DFT-PBEsol gives MoWC2 (space group P-6m2, no. 187) a near-Fermi-level density of states (DOS, window half-width ≈ 0.2 eV) of 0.178 states/eV per atom, a mean Fermi speed of 5.486 10⁵ m/s, a Drude plasma energy ħω_p averaged over directions of 3.818 eV, a bare in-plane plasma frequency ωp,ab of 3.947 eV, a c-axis Drude plasma frequency of 3.546 eV and a product of resistivity and electron mean free path, averaged over directions of 19.46 10⁻¹⁶ Ω m². DFT-PBEsol gives TaHfN2 (space group P-6m2, no. 187) (remark: doubtful) a mean Fermi speed of 4.967 10⁵ m/s. DFT-PBEsol predicts that B2 IrAl has a bulk modulus K of 249 GPa. PET-OMAD-S (machine-learned potential) gives half-Heusler LuPtSb (space group F-43m) (remark: without LO-TO splitting) a maximum zone-center phonon frequency (no LO-TO splitting) of 147 cm^-1.